Computed values

Cu3 Nb1 in P4/mmm, #123 / PBEsol / electronic DOS in a window of about ±0.2 eV centered on the Fermi energy: 0.530 states/eV per atom / average Fermi velocity: 5.243 10⁵ m/s / GH: 60.70 GPa / VRH Young's modulus: 162.7 GPa / second-order elastic constant C11: 256.2 GPa / second-order elastic constant C12: 112.4 GPa
Cu1 Ni1 Rh1 Sc1 in F-43m, #216 / LAK (remark: doubtful: the average over energy may be far from the value at the Fermi level itself, and can even change the other way) / electronic DOS in a window of about ±0.2 eV centered on the Fermi energy: 0.573 states/eV per atom
Co1 Si1 Zn1 in P2_1/m, #11, keeping the CoAlSi lattice / HISS / electronic DOS in a window of about ±0.2 eV centered on the Fermi energy: 0.282 states/eV per atom
ScNiCuAl in F-43m / SCAN / electronic DOS in a window of about ±0.2 eV centered on the Fermi energy: 0.538 states/eV per atom / average Fermi velocity: 5.074 10⁵ m/s